Simulation summary

[HSE06] (101̄0)-oriented Nb₂RuCo₃ surface [P6₃/mmc], 8.2 Å film (remark: doubtful): E_vac − EF = 4.00 eV
[HSE06] CaAgCuSi2, (100) film, about 8 Å thick, with Zn for the outermost Ag (remark: doubtful: the k-mesh, or the interpolation on it, may be too coarse): E_vac − EF = 3.93 eV
[PBEsol] (101)-oriented Pd₄Si surface [P4/nbm], 9.1 Å film: E_vac − EF = 4.87 eV
[r²SCAN+rVV10] (101)-oriented Sr₂PdGa₁₀ surface [I4/mmm], 12.9 Å film: E_vac − EF = 4.07 eV
[HSE06+D3(BJ)] MoVTe₄ [Cm], ultrathin sheet, 1 layer: E_vac − EF = 5.04 eV
[HISS] (001)-oriented Fe₂Ge surface [I4/mmm], 11.6 Å film: E_vac − EF = 3.84 eV
[BEEF-vdW] (010)-oriented NiYb surface [Pnma], 7.8 Å film: E_vac − EF = 3.33 eV
[LDA] (112̄0)-oriented TaWMo₂C₄ surface [P3m1], 7.3 Å film: E_vac − EF = 4.60 eV